Cs2Ir5O10 (space group Amm2) (along: 1 0 0) was studied in r2SCAN, where its ideal tensile strength σ_ideal equals 2.2 GPa and its ε at σ_max in tension equals 20 %.